DFT results

Within DFT-PBEsol, PtLaAg (space group P4/nmm) is found to have a compression modulus of 99 GPa.

Within DFT-HSE06, AlPt3Hf2 (space group R-3m) is found to have a compression modulus of 213 GPa.

Within PET-OMAD-S (machine-learned potential), AgCuCaBa (space group Amm2) is found to have a compression modulus of 29 GPa.

PbBa2GeO6 (space group P2_1) was studied in DFT-r2SCAN, where its compression modulus equals 56 GPa.

Within DFT-PBEsol, ScCaGe2 (space group Amm2) is found to have a compression modulus of 70 GPa.

Co3Ru3MoTi (space group P4mm) was studied in PET-OMat-S (machine-learned potential), where its compression modulus equals 227 GPa.

CuW3 (space group Pm-3n) was studied in PET-OMAD-S (machine-learned potential), where its compression modulus equals 258 GPa.

Within DFT-PBEsol, SnRh6Mo (space group P4/mmm) is found to have a compression modulus of 264 GPa.